Computed values

## hydroxylated monoclinic HfO2(-111) surface (2.3 terminal OH/nm², 2.3 bridging OH/nm²), surface O atom (bonded to 2 Hf, and to Ga of the adsorbate; 0.7 Å below the adsorbate-free surface's top heavy atom) beside the adsorbed product of the step O-GaEt2* + H2O → O-GaEt(OH)* + C2H6 (earlier: GaEt3 binds at O-H and loses Et as C2H6), adsorption density 0.76 nm⁻²
r²SCAN on r²SCAN+rVV10 geometries results
remark: the product may have lower forms
O Bader charge (ground state): -1.29 e
Q_Bader of O (final state, incl. core-hole charge): -0.77 e